{"formula": "third transition state in the aqueous cleavage of the Si-H bond of Si(SiH3)F2-H (a cluster model of silicon) by HF2⁻ with NH4⁺", "case": "3 further explicit waters, etchant at 1 mol/L, its parts already together, associative path; at this point: Si-H breaks and H transfer", "xc": "ωB97M-V/SMD//B3LYP-D4", "Wiberg index of the scissile Si–H bond to the leaving group": 0.40, "IAO charge on the central Si atom [e]": 1.56, "leaving H atom charge (IAO) [e]": -0.28}
{"formula": "gas-phase dissociative electron attachment e⁻ + Si(iBu)F3 → SiF3 + iBu⁻", "xc": "CCSD(T)//ωB97X-D3(BJ)", "remark": "not checked against measurements", "thermodynamic threshold energy at 0 K [eV]": 4.14}
{"formula": "the W vacancy on Si-terminated C11b WSi2(112)", "case": "top atoms shifted to the lowest form found in the cut's own cell", "xc": "RPBE", "remark": "the same calculation in r2SCAN missed its lab check on pure metals' adatoms; its lowest form is Si vacancy plus W vacancy plus Si adatom; a lower path may exist; may depend on the cell's size; this form of the face wouldn't be stable in equilibrium", "migration energy barrier in the [11-1] direction [eV]": 4.13, "migration barrier along [11-1] relative to the lowest metastable state on the path [eV]": 3.65, "activation energy for migration across [11-1] [eV]": 4.03, "migration barrier across [11-1] relative to the lowest metastable state on the path [eV]": 3.55}
{"formula": "TaI(ads) on TaSi2(10-12) with Si termination and a precoverage of 15.7 Si/nm²", "case": "1.53 nm² cell", "xc": "optB88-vdW//rev-vdW-DF2", "remark": "the same calculation in rev-vdW-DF2 missed its lab check on clean surfaces; the surface itself rearranges; the layer rearranges into a lower form than its reference; the layer is metastable", "E_form (ref. Ta(s), HI(g), H2(g)) [eV]": -2.09, "adsorption energy relative to that on the clean surface (positive = destabilized) [eV]": -0.35}
{"formula": "cubic GaP", "case": "Ir substitutional on Ga, net spin 3 μB at charge -1 and 2 μB at charge -2", "xc": "r2SCAN", "remark": "the spin is unsure; such energies were too low in their lab check", "vertical emission energy for radiative electron capture at charge state -1 [eV]": 0.12, "vertical defect-to-conduction-band transition energy, initial charge -2 [eV]": 0.49, "photon energy of vertical emission on hole capture at charge -2, if radiative [eV]": 1.36, "vertical photoionization energy for hole emission from charge state -1 [eV]": 1.72}
{"formula": "Si–O bond-breaking reaction between H3PO4 and SiF3-OH with participation of H3O⁺ under aqueous conditions", "case": "3 further explicit waters, etchant at 1 mol/L, its parts already together, associative path", "xc": "r²SCAN-D4/SMD//B3LYP-D4", "remark": "this method missed its lab check", "maximum Gibbs energy rise from the reactants or any minimum to a later transition state at 25 °C [kJ/mol]": 52.6, "common logarithm of the transition-state theory (TST) rate per bond per second with 1 molar pre-associated etchant at 25 °C": 3.6}
{"formula": "fivefold site of GaF3(01-12)", "case": "reaction Ga* + F* + CH3SH(g) → Ga(SCH3)* + HF(g) at a top Ga atom (originally bonded to 5 F), 2.01 nm² cell", "xc": "rev-vdW-DF2//r²SCAN+rVV10", "remark": "not checked against measurements", "reaction energy for uptake of the ligand [eV]": -0.34}
{"formula": "bare Re(0001) surface", "case": "ordered monolayer of the carboxylic acid C5H10O2 (R-COOH → RCOO* + ½ H2, R = butyl), 5.08 molecules per nm², 1 per cell", "xc": "r²SCAN+rVV10 on rev-vdW-DF2 geometries", "remark": "this kind of calculation missed its lab check; such changes were mostly too negative", "work-function modification Δϕ due to the coating [eV]": -1.95}